First-principles data

Calculations on the LaNiBC (111) surface in P4/nmm, #129 (no spin) with DFT-r2SCAN yield a vacuum work function of 3.27 eV. Calculations on AcTe in Pm-3m, #221 with DFT (LDA) yield a net magnetization of 0.00 μB per atom. With DFT-r2SCAN, we obtain for GaAlSiO₅ in P-1, #2 a calculated lowest direct bandgap of 5.27 eV. With DFT-PBE, we obtain for Li₃Ca₃Cu₂P₂ in R3m, #160 a net magnetization of 0.00 μB per atom. With DFT-r2SCAN, we obtain for KSrTaO₄ in I4mm, #107 a hole self-trapping energy of 0.84 eV and a hole polaron level depth (ε_pol − E_VBM) of 2.36 eV. Calculations on ZrAu₂ in I4/mmm, #139 with r2SCAN+rVV10 yield a heat of formation of -0.64 eV/atom. Calculations on the PbO₂ (0001) surface in P-3m1, #164 with optB86b-vdW yield a γ_surf of 0.19 J m⁻². With r2SCAN+rVV10, we obtain for Y₂CuO₂Cl₃ in P2₁/m, #11 (no spin) a calculated density of 4.12 g/cm3 and a cohesion energy of 5.55 eV/atom. With DFT-r2SCAN, we obtain for NbMoAs₂S₄ in R3m, #160 (remark: the magnetic order is undecided) a net magnetization of 0.00 μB per atom. With r2SCAN+rVV10, we obtain for Hg₂GeS₄ in I-4, #82 a heat of formation of -0.30 eV/atom. Calculations on MgO: MgO with 1 B, 1 O and 2 H added, and 2 Mg removed, in charge state −1, structure a627d6 with DFT-r2SCAN yield an energy relative to the initial configuration of -1.14 eV. Calculations on Si: the Si(001) surface with 4 O and 1 H added, structure bd8baf with PBEsol yield an energy relative to the initial configuration of -6.80 eV. With DFT-r2SCAN, we obtain for Ac₂Sn₂O₇ in Imma, #74 a heat of formation of -2.73 eV/atom. With DFT-r2SCAN, we obtain for Mg2NH in Pmmn a calculated band gap of 2.78 eV. Calculations on BaBr2·2H2O in C2/c with DFT-r2SCAN yield a calculated density of 3.83 g/cm3, a formation energy with respect to competing phases of -7 meV/atom and a cohesion energy of 3.76 eV/atom. In the lab, it shows a density of 3.7 g/cm³ (298 K). With DFT-PBEsol, we obtain for Rh14Cu6Sn9 in C2/m a heat of formation of -0.35 eV/atom.